Simulation summary

formula & system & functional & remark & integral reaction energy at this coverage, averaged from zero coverage [eV] \\
\hline
GaN(10-10) slab, initially bare, with H surface coverage of 8.1 atoms per square nanometre & reaction H(g) → H(surface), 0.99 nm² cell & rev-vdW-DF2//r2SCAN+rVV10 & not checked against measurements & -3.32 \\